We ran vdW-DF-cx on the (010) surface of YC in C2/m (8.7 Å film) (remark: doubtful: it includes the strain energy of another functional's geometry) and found that its surface formation energy is 1.8 J/m2. When the (100) face of Ba6CaMg in I4/mmm (film 15.9 angstroms in thickness) is calculated with r2SCAN, the surface formation energy is 0.3 J/m2. We ran OFR2 on the (100) face of TiMoCu in P4/nmm (film 7.8 angstroms in thickness) (remark: doubtful: it includes the strain energy of another functional's geometry) and found that its surface formation energy is 2.7 J/m2. We ran HSE06 on the (100) face of GdPd2Si in Pnma (film 3.7 angstroms in thickness) (remark: doubtful: it includes the strain energy of another functional's geometry) and found that its surface formation energy is 1.6 J/m2. We ran SevenNet-l3i5 (machine-learned potential) on the (010) surface of TiCoNi4Al4 in Cm (4.1 Å film) and found that its surface formation energy is 1.6 J/m2. When the (11-20) face of Rh3Cu in P-6m2 (film 4.0 angstroms in thickness) is calculated with HSE06 (remark: doubtful: it includes the strain energy of another functional's geometry), the surface formation energy is 2.0 J/m2. When the (001) surface of Pd2Au5Ag2 in C2/m (8.1 Å film) is calculated with HSE06 (remark: doubtful: it includes the strain energy of another functional's geometry), the surface formation energy is 1.1 J/m2. We ran PET-OMat-S (machine-learned potential) on the (0001) surface of NbIr3 in P63/mmc (8.9 Å film) and found that its surface formation energy is 2.4 J/m2. When the (001) face of Ti3In in Pmmn (film 10.5 angstroms in thickness) is calculated with r2SCAN+rVV10 (remark: doubtful: it includes the strain energy of another functional's geometry), the surface formation energy is 1.9 J/m2. When the (100) surface of Pd2Si in P4/nmm (9.3 Å film) is calculated with LDA (remark: doubtful: it includes the strain energy of another functional's geometry), the surface formation energy is 1.7 J/m2. We ran MACE-MPA-0 (machine-learned potential) on the (010) surface of Y2FeNiGe4 in Amm2 (4.1 Å film) (remark: doubtful: the cells may differ in a second way, such as a distortion that only some of them made, so their differences needn't come from the stated change) and found that its surface formation energy is 1.1 J/m2. We ran r2SCAN on the (110) face of VW2Ge3Si3 in I4mm (film 4.6 angstroms in thickness) and found that its surface formation energy is 1.9 J/m2.